{"compound": "intermetallic TaV3Cu2", "space_group": "C2/m", "method": "PET-OMAD-S (machine-learned potential)", "bulk elastic modulus [GPa]": 170}
{"compound": "GdCuAl4Ge2 (gadolinium copper aluminum germanide)", "space_group": "R-3m", "method": "SevenNet-l3i5 (machine-learned potential)", "isotropic shear modulus μ (Hill approximation) [GPa]": 23.94, "modulus of elasticity (Hill average) [GPa]": 65.62, "c11 [GPa]": 122.0, "c12 [GPa]": 66.51, "c13 [GPa]": 66.26, "c33 [GPa]": 116.1}